First-principles data

compound & functional & remark & segregation energy from the same defect in bulk RhAl (negative if bound) [eV] \\
\hline
diffusion of the pair of substitutional P and a vacancy on Al sites along the Σ5 (310)[001] symmetric tilt grain boundary in CsCl-type RhAl & DFT-PBEsol & not checked against measurements & -1.43 \\